Computed values

According to r2SCAN+U+rVV10 shifted to the HSE06 gap, CsRb2Mn3Cl9 (R-3m) has a refractive index at 589 nm (across c) of 1.76 and a refractive index at 589 nm (along c) of 1.77.

According to r2SCAN with spin–orbit coupling, AlCdO4Rh (P4122, #91) has a valence spin splitting of 100 meV and a conduction spin splitting of 0.00 meV.